DFT results

When Ir substituting for In in bixbyite In₂O₃ in #206 (charge +1, spin 1/2, on the In site with 6 O at a mean 2.18 Å, about Ci symmetry, nucleus: In with 6 O at 2.11 to 2.29 Å, 3.35 Å from the atom with the most spin, mean of 2 alike) is calculated with PBEsol on HSE06 geometries, the net spin on the atom (in its Voronoi cell) is 0.015 electrons.
We ran ωB97M-V/SMD//B3LYP-D4 on the second intermediate in the aqueous cleavage of the Si-Ge bond of SiH2-Ge on an edge of a ten-atom cage cut from silicon and capped with H, as on a (100) face, with Si elsewhere (a cluster model of SiGe) by HF (3 further explicit waters, etchant at 1 mol/L, associative path; at this point: with the bond broken and a new group on the center) and found that its Si-Ge Wiberg bond order (bond to the leaving group) is 0.07, its intrinsic atomic orbital charge on the central Si is 0.89 e, its intrinsic atomic orbital charge on the leaving Ge is -0.39 e and its Si-F Wiberg bond order (new bond) is 0.55.
When Ir substituting for Ga in monoclinic Ga₂O₃ (gallium site having 6 oxygen neighbours, mean distance 2.00 Å, excess of spin-up over spin-down worth 1 μB at charge +1 and 0 μB at charge 0) is calculated with DD-r2SCAN (remark: such values missed their lab check), the emission width at 0 K (electron capture at charge +1) is 0.54 eV.
When the reaction O-SiH2(NHtBu)* + iPrOH → O-SiH2(OiPr)* + tBuNH2 (co-reactant's ligand exchange; following O-H* + SiH2(NHtBu)2 → O-SiH2(NHtBu)* + tBuNH2; the grafted Si is bonded to one O of the surface) on α-cristobalite SiO₂(101) slab with 4.9 single Si–OH groups per square nanometer of surface (periodic cell with a 1.63 nm² cross section) is calculated with r2SCAN+rVV10 (remark: charges from the smooth valence density), the Bader charge of the reacting Si atom at the transition state is 2.93 e and the Bader charge of the reacting N atom at the transition state is -1.46 e.
When the gas-phase ligand exchange CuI + BCl3 → CuCl + BCl2I is calculated with PW6B95-D3(BJ)//ωB97X-D3(BJ) (remark: not checked against measurements), the reaction enthalpy at 298 K is 73.0 kJ/mol.
When In on Hf's site next to interstitial H in monoclinic HfO2 in P21/c (net spin 0 μB at charge 0 and 1 μB at charge -1) is calculated with DD-r2SCAN (remark: one charge is never the lowest (negative U); from an extrapolated curve; such values missed their lab check), the relaxation energy (charge -1, from the geometry of charge 0) is 1.03 eV and the Huang Rhys factor (charge -1, from the geometry of charge 0) is 28.
We ran r2SCAN+rVV10 on the reaction P=O + HCl → P(Cl)-OH of one molecule with one P=O bond in phosphosilicate glass with one P to eight Si (modelled as Si32P4O74) (at one 1.45 Å bond picked as typical, with the attacked P bonded to O at 1.45, O at 1.57, O at 1.58 and O at 1.58 Å, and the double bond's O to 1 P) (remark: the glass is a bond-switching model) and found that its zero-point correction to the energy of the molecule beside the bond before it reacts (relative to the free gas and the empty glass) is 0.06 eV, its zero-point correction to the transition-state energy (relative to the free gas and the empty glass) is 0.14 eV and its zero-point correction to the reaction energy (from the free gas and the empty glass) is 0.16 eV.
When rock-salt MgO with 1 Ga and 1 Li on Mg sites in a 16-formula-unit supercell (lowest-energy arrangement found, stress-free, space group I4/mmm, pseudocubic axes with a ≤ b ≤ c, single domain at 0 K, clamped strain) is calculated with PBEsol (remark: not checked against measurements; r2SCAN+rVV10 misses the rise in permittivity seen in real (Be,Mg)O films), the permittivity between fields of ±1 MV/cm (along b) is 11.2, the polarization induced by 1 MV/cm (along b) is 0.90 μC/cm² and the energy density stored at 1 MV/cm (along b) is 0.45 J/cm³.